{"compound": "NbMo2SSe5", "system": "2D form", "method": "rev-vdW-DF2", "remark": "doubtful", "E_vac − E_F [eV]": 5.60}